Simulation summary

When CdHg$_{3}$Zn$_{2}$S$_{6}$ (P3m1) is calculated with SevenNet-l3i5 (machine-learned potential), the B$_{0}$ is 55 GPa.
We ran DFT-r2SCAN on Cd$_{3}$GaC (Pm-3m) and found that its B$_{0}$ is 67 GPa.
When Cd$_{2}$SSe (P3m1) is calculated with Stillinger-Weber (force field), the B$_{0}$ is 57 GPa.
When InAlO3 (Pm-3m) is calculated with MACE-MPA-0 (machine-learned potential), the B$_{0}$ is 146 GPa.